- Nb2CSe2 [R-3m, No. 166]: r2SCAN+rVV10 nearest neighbours (Nb–C) 2.24 Å, nearest neighbours (Nb–Se) 2.62 Å